Simulation summary

Hf₂TiTe₆ (C2/m), -1% (100) biaxial strain by r²SCAN+D3(BJ) => density of states within about 0.2 eV of the Fermi level 0.262 states/eV per atom, energy relative to the unstrained cell 1.062 meV/atom, mean in-plane stress, positive in tension -0.538 GPa
Ba₂NiPtRu₂Ge₄ (P-4m2), +2.25% (001) biaxial strain by TM => density of states within about 0.2 eV of the Fermi level 0.449 states/eV per atom
KCd₄Bi₃ (P4/mmm) by hybrid DFT (HSE06) => density of states within about 0.2 eV of the Fermi level 0.092 states/eV per atom
Ca2MgHgP4 (I-4m2) by DFT (r2SCAN) => density of states within about 0.2 eV of the Fermi level 0.169 states/eV per atom